Computed values

Formula; Space group; System; Theory; Result; lab value
GaN; -; under uniaxial strain of -2.4% in the [1-100] direction; r2SCAN; "lattice constant a 3.139 Å; c 5.211 Å; density ρ 6.155 g cm⁻³; nearest-neighbor distance averaged over all atoms 1.934 Å; smallest first-neighbour distance of gallium 1.934 Å; maximum distance from Ga to its first-shell neighbors 1.954 Å"; "unstrained GaN (wurtzite, P63mc): density 6.1 g/cm³ (300 K); unstrained GaN (α, P63mc): a = 3.189, c = 5.184 Å"
HfMo3Ga2C2; P3m1; -; HSE06; calculated band gap 0.0 eV; -